Simulation summary

| formula | case | theory | remark | result |
|---|---|---|---|---|
| a free-standing (101) film of 8 cation layers cut from polar orthorhombic (Pca21) HfO2 | polar axis c, with 3 NH3 taken up on each face per 36 Å² cell | r2SCAN+rVV10 | not checked against measurements; it may have no barrier to the lower form; only metastable | normalised mid-film polar displacement δ/δ_bulk along the bulk displacement direction 56 %; size of the in-plane polar shift between the cation and anion sublattices in the middle of the film 0.166 angstrom; out-of-plane cation displacement relative to the anions at the slab centre (towards the positive face) 0.066 angstrom |
| bare Ru(0001) | Ti atom (in I3Ti; bonded to 3 I, and to 3 Ru of the surface) of reacted TiI4 (split into I3Ti (on Ru) and I (on Ru)), coverage 0.99 per nm² | r2SCAN+rVV10 | other products may be lower | smallest bond length d(Ti–I) 2.87 angstrom; length of the longest titanium–iodine bond 3.08 angstrom; d_min(Ti_ads–Ru_surf) 2.38 angstrom; d_max(Ti–Ru_surf) 2.44 angstrom; height above the topmost non-hydrogen atom of the adsorbate-free surface 1.8 angstrom |
| low-density SiO2 glass | one H2 molecule, one amorphous cell, at its Si9O9 ring bottleneck, nearest atom 2.32 Å from the center in the gas-free matrix, minimum penetrant–matrix distance H–O 2.15 Å | rev-vdW-DF2 on r2SCAN+rVV10 geometries | not checked against measurements; the glass is a bond-switching model | percolation barrier for permeation through the glass, measured from the free gas 0.21 eV; migration barrier from the lowest-energy site to the highest saddle point on the most favorable path through the glass 0.32 eV |
| (10-10)-plane 180° domain wall of wz-BN | zigzag-type domain wall, IDB* configuration, strained biaxially by +4% transverse to the polar axis | HSE06 on r2SCAN+rVV10 geometries | not checked against measurements | domain wall energy 683.2 mJ/m²; activation energy per unit area for moving the entire domain wall one step 1622.6 mJ/m² |